First-principles data

Q: What does rev-vdW-DF2 give for the SiH3 adsorbate on the Si termination of CoSi2(111) with an existing CH3 adlayer (5.4 CH3 nm⁻²) (surface cell area 1.12 nm²) (remark: the surface itself rearranges)?
A: The minimum adsorbate–surface Si–Co distance is 2.21 Å, the shortest Si(adsorbate)–Si(surface) bond length is 2.51 Å, the minimum adsorbate–surface H–Si distance is 1.71 Å and the largest Si-H bond length inside the adsorbate is 1.72 Å.